r2SCAN meta-GGA predicts that a Zn_{Ga} center in tetragonal MgLa2Ga2 [P4/mbm, #127] (substituted fraction x = 1/12) has a lattice constant a of 7.638 Å, a lattice constant c of 4.635 Å, a mean distance from the doped site to its nearest neighbour of 2.690 Å and a change in volume per atom of -0.052 %.
HSE06 hybrid DFT gives Sb substituting for Ge in HfRu2Ge [Fm-3m] (1 in 8) a density of states within about 0.4 eV of the Fermi level of 0.391 states/eV per atom.
HISS gives the (010) surface of Ti3Pt2NiSi3 [Imm2] (12.2 Å film) a theoretical smallest direct gap of 0.785 eV.
MACE-MPA-0 (machine-learned potential) predicts that the orthorhombic Sc2TiRu3Si3(010) surface [Amm2, #38] (11.6 Å slab) has a surface energy of 2.05 J/m2.
r2SCAN+D4 predicts that an As_{S} center in rhombohedral Zn5SSe3Te [R3m, #160] (substituted fraction x = 1/4) has a substitution energy of 2.04 eV.
BEEF-vdW gives a neutral Sb_{P} center in monoclinic Sc6AsP2Sb3 [C2/m, #12] (36-site supercell) a density of states within about 0.4 eV of the Fermi level of 0.234 states/eV per atom.
mBEEF gives a Mg_{In} center in tetragonal LiCd2InTe4 [I-42m, #121] (substituted fraction x = 1/4) a theoretical widest gap near the Fermi level of 1.665 eV and a theoretical gap between filled and empty levels of 0.000 eV.
HISS predicts that the (110) surface of HfTiCu [P4/nmm] (10.8 Å film) has a work function of 4.04 eV.